| Formula | Space group | Functional | DOS(E_F) [per eV per atom] |
|---|---|---|---|
| indium | R3̄m, rhombohedral | DFT (r2SCAN) | 0.46 |